First-principles data

Within an optimally tuned hybrid (PBE-based, with a spin-orbit correction), Ag2Hg2S5Si (space group C2) is found to have a calculated excess of the least direct gap over the band gap, by the optimally tuned hybrid of 0.00 eV.
Ba2F7Tl (space group R-3) was studied in SCAN, where its volume equals 16.8 Å³/atom.
Within r²SCAN, BaP2Pt3 (space group C2/m) is found to have a calculated band gap of 0.07 eV.
Within HSE06, Al2CsF15Ti2 (space group C2) is found to have a calculated least direct gap of 7.17 eV.
Within an optimally tuned hybrid (PBE-based), Be4O7PbTi (space group P6_3mc) is found to have a tuned share of exact exchange at short range of 25.8 % and a spread of the Wannier function that it's tuned on of 1.29 Å².
the ordered Mg0.5Cd0.5HfN2 (1 0 -1) surface (space group P2/c) was studied in r²SCAN, where its surface energy equals 1.17 J/m2.
LaTiS3 (space group Pnma) was studied in r²SCAN, where its density equals 4.62 g/cm³, its energy above competing phases equals 15 meV/atom and its cohesive energy equals 5.56 eV/atom.
ordered ScTe0.5Se0.5 (space group Fd-3m) was studied in r²SCAN, where its magnetic moment equals 0.00 μB/atom.
ordered Cs0.5K0.5Al3O2N2 (space group I-42d) was studied in r²SCAN+rVV10, where its bulk modulus equals 127 GPa.
Within r²SCAN, Ir2NiSn6 (space group Immm) is found to have a shear modulus of 42 GPa and a Young's modulus of 112 GPa.
Cu19ISn20 (space group P-3m1) was studied in r²SCAN+rVV10, where its formation energy equals -0.01 eV/atom.
BaAuC6 (space group Pmm2) was studied in r²SCAN+rVV10, where its mean surface energy of the equilibrium shape equals 0.67 J/m², its share of the equilibrium shape on its main form of face equals 75 %, its flatness of the equilibrium shape equals 7.29, its elongation of the equilibrium shape equals 1.08, its sphericity of the equilibrium shape equals 0.51 and its formation energy of a 5 nm particle equals -0.045 eV per atom.
the CaGa3Si (1 0 0) surface (space group I4mm) was studied in r²SCAN, where its surface energy equals 0.60 J/m2.
Within r²SCAN, GaO9V3 (space group P6_3/m) is found to have a density of 2.59 g/cm³, an energy above competing phases of 22 meV/atom and a cohesive energy of 5.65 eV/atom.
KBa2MgMn4As5 (space group P4mm) was studied in r²SCAN+rVV10, where its formation energy equals -0.94 eV/atom.
Within HSE06 with spin-orbit coupling, BiKPb2Se4 (space group C2/m) is found to have a calculated band gap of 0.62 eV.
Within HSE06, Mn15S16Sr (space group R-3m) is found to have a density of 4.06 g/cm³ and an energy above competing phases of 66 meV/atom.
Within r²SCAN, MgCoN (space group P42/mmc) is found to have a magnetic moment of 0.00 μB/atom.
the AuNa3O2 (0 0 1) surface (space group Ibam) was studied in r²SCAN, where its surface energy equals 0.60 J/m2.
Within r²SCAN, Be7C2N2 (space group Pmma) is found to have a magnetic moment of 0.00 μB/atom.
Within r²SCAN, the hydrogen interstitial in HgK3Pd8 (space group Cm) is found to have a binding energy of one added H atom of 0.63 eV, a volume that one added H atom takes up of 5.7 Å³ and a change of the cell's net moment with one H atom added of -0.39 μB.
the GeHf16Mg15N32 (0 0 1) surface (space group P-4m2) was studied in r²SCAN, where its surface energy equals 1.27 J/m2.
ThMn12-type Fe12Y was studied in r²SCAN, where its largest atomic moment equals 2.88 μB, its magnetisation equals 2.07 T, its size of the spin polarisation at Fermi level equals 57 % and its lead of parallel spins over the best other order equals 192 meV per magnetic atom.
Within HSE06, silicon dichloride (space group Pnma) is found to have a calculated least direct gap of 2.85 eV.
Within r²SCAN, the Al3As3Be2Te2 (11-20) surface (space group R3m) is found to have an adsorption energy of whole NH3 in r2SCAN of -1.82 eV.
Cs2Mg2W3O12 (space group P213) was studied in r²SCAN, where its magnetic moment equals 0.00 μB/atom.
Within r²SCAN, Pa2CuAu3 (space group P6/mmm) is found to have a density of 15.37 g/cm³, an energy above competing phases of 11 meV/atom, a cohesive energy of 4.95 eV/atom and a states at Fermi level of 0.39 per eV per atom.
Within r²SCAN, Ba2Na2O6 (space group C2/m) is found to have a magnetic moment of 0.00 μB/atom.
CsRu2Sc3Sn (space group I4/mmm) was studied in r²SCAN, where its volume equals 29.8 Å³/atom.
CaHf8Sn7S24 (space group Pm) was studied in r²SCAN+rVV10, where its bulk modulus equals 37 GPa.
Within QSGW, 1T-tin diselenide (space group P-3m1) is found to have a calculated band gap of 1.66 eV. Measurements on it find a band gap of 1.03 eV (n-type).
Within r²SCAN, Ca2ScAlO5 (space group Ima2) is found to have a density of 3.38 g/cm³, an energy above competing phases of 40 meV/atom and a cohesive energy of 6.30 eV/atom.